First-principles data

hcp platinum (space group P63/mmc) by BEEF-vdW (remark: without LO-TO splitting) => highest phonon wavenumber at q = 0 (without LO–TO splitting) 163 cm-1
rhombohedral Sr3Bi2Se4Te2 (space group R-3m) by PBEsol => calculated Eg 0.70 eV
LaCuS2 (space group P3m1) by HISS => minimum optical phonon frequency ω_min at the Γ point (imaginary modes negative) 29.87 cm-1
tetragonal SrHfPt (space group P4/nmm) by PBEsol => formation energy per atom -0.70 eV per atom
cubic KPN2 (space group Fd-3m) by GAM => bulk modulus B 179 GPa
hexagonal boron arsenide (space group P63/mmc) by HSE06 (remark: doubtful: it includes the strain energy of another functional's geometry) => E − EZB 1177 meV per atom
LaCu2Pt3 (space group Cmmm) by HSEsol => calculated Eg 0.00 eV
tetragonal scandium tantalate (space group I-4m2) by WC => calculated Eg 2.73 eV